Calculated properties

Pb3Sn2S4Se (I4mm), (100) surface, 8.3 Å film / DFT-r2SCAN / electron affinity 3.37 eV
SnO (Pca21), sheet, 1 layer / EV93 / electron affinity 2.05 eV [experimental value: SnO (P4/nmm): electron affinity = 3.8 eV (printed film about 4 nm thick, UPS)]